alpha-tungsten monoboride, +1.5% [100] uniaxial strain
functional: WC
density of states N(E) averaged over approximately EF ± 0.2 eV: 0.299 states/eV per atom

SrPtCuGa2 in P4/nmm, +1.5% biaxial strain in the (001) plane
functional: DFT (PBEsol)
remark: doubtful
density of states N(E) averaged over approximately EF ± 0.2 eV: 0.499 states/eV per atom

Pd5NiGe4 in Pm, -1.5% [100] uniaxial strain
functional: r2SCAN meta-GGA
density of states N(E) averaged over approximately EF ± 0.2 eV: 0.190 states/eV per atom
strain energy per atom: 0.628 meV atom⁻¹
axial stress under uniaxial loading (tensile positive): -0.976 GPa

FeMnPt3Ni in P4mm
functional: DFT (PBEsol)
remark: not the ground state
density of states N(E) averaged over approximately EF ± 0.2 eV: 1.286 states/eV per atom
spin polarization P close to the Fermi level: 8.27 %
max. atomic spin moment ms: 3.388 Bohr magnetons
magneto-crystalline anisotropy energy per atom (positive values indicate an easy axis): 0.705 meV atom⁻¹
MAE density (easy axis if positive): 8.441 MJ/m³
orbital magnetic moment μL of the most magnetic species: 0.051 Bohr magnetons

LaRuOsSi2 in I-4m2
functional: AM05
density of states N(E) averaged over approximately EF ± 0.2 eV: 0.450 states/eV per atom

CdAuSb in P6_3mc
functional: HSE03
density of states N(E) averaged over approximately EF ± 0.2 eV: 0.305 states/eV per atom

KCu4S3 in P4/mmm, +2% biaxial strain parallel to (001)
functional: HSE03
remark: doubtful: the k-mesh, or the interpolation on it, may be too coarse
density of states N(E) averaged over approximately EF ± 0.2 eV: 0.392 states/eV per atom

VMn2GaO6 in R3
functional: OFR2
density of states N(E) averaged over approximately EF ± 0.2 eV: 0.312 states/eV per atom
spin polarization P close to the Fermi level: 100 %
max. atomic spin moment ms: 4.049 Bohr magnetons

La4PSe3 in I4/mmm, +1.5% biaxial strain parallel to (001)
functional: DFT (PBEsol)
density of states N(E) averaged over approximately EF ± 0.2 eV: 0.515 states/eV per atom
strain energy per atom: 7.642 meV atom⁻¹
direction-averaged in-plane stress σip (positive for tension): 2.858 GPa

FeB-type MnB in Pnma, +1.5% uniaxial strain along [010], other dimensions held
functional: optPBE-vdW
density of states N(E) averaged over approximately EF ± 0.2 eV: 0.585 states/eV per atom
spin polarization P close to the Fermi level: 30.18 %
max. atomic spin moment ms: 1.841 Bohr magnetons

KOsOBr4 in C2/m, -1.6% [001] uniaxial strain
functional: rev-vdW-DF2
density of states N(E) averaged over approximately EF ± 0.2 eV: 0.930 states/eV per atom

Ti3S3Se2Te in P3m1, on the lattice of Mo3S3Se2Te
functional: DFT-LDA
density of states N(E) averaged over approximately EF ± 0.2 eV: 0.777 states/eV per atom

Cr3Si-type Nb3Si, +2.4% biaxial strain parallel to (111)
functional: vdW-DF2
density of states N(E) averaged over approximately EF ± 0.2 eV: 1.326 states/eV per atom

Ru3Pt2Ag in Cm
functional: r2SCAN meta-GGA
density of states N(E) averaged over approximately EF ± 0.2 eV: 1.071 states/eV per atom

AgCo4 in I4/m, in the RhCo4 lattice
functional: r2SCAN meta-GGA
density of states N(E) averaged over approximately EF ± 0.2 eV: 0.762 states/eV per atom
spin polarization P close to the Fermi level: -67.89 %
max. atomic spin moment ms: 1.851 Bohr magnetons

BaPbNCl in Pmm2, under an applied pressure of 3 GPa
functional: DFT (PBEsol)
density of states N(E) averaged over approximately EF ± 0.2 eV: 0.239 states/eV per atom
mean Fermi velocity ⟨vF⟩: 4.512 10⁵ m/s